* FrRb2Ag3P2 (R-3m, rhombohedral): B1WC average volume per atom 28.7 Å3/atom
* MgZnGeSe4 (I-4): DFT-r2SCAN density 4.351 g/cm³, mean nearest-neighbor separation 2.411 Å, cell length a 5.928 Å, lattice parameter c 10.39 Å, average Mg-site bond length (4 nearest neighbors) 2.585 Å
* PbCaO2 (Pnma, orthorhombic), at 8 GPa: DFT-r2SCAN (remark: without LO-TO splitting) highest-frequency Γ mode without LO–TO splitting 554 cm-1
* ordered Sc0.25In0.5Al0.25N (P2/m, monoclinic): AM05 (remark: doubtful: it includes the strain energy of another functional's geometry) formation energy -0.74 eV/atom
* Cs2AgTaSe4 (Fddd, orthorhombic), +1% uniaxial strain along [010]: DFT-PBEsol average volume per atom 34.3 Å3/atom
* Mg5Cu3 (Cmmm): DFT-PBEsol lowest zone-center optical phonon frequency (negative if imaginary) 39.22 cm-1
* Zr4CuPdAs6 (I-42m, tetragonal): PET-OMat-S (machine-learned potential) K_0 112 GPa
* Sc2Au2CuAg (I4/mmm, tetragonal): DFT-PBEsol formation energy -0.58 eV/atom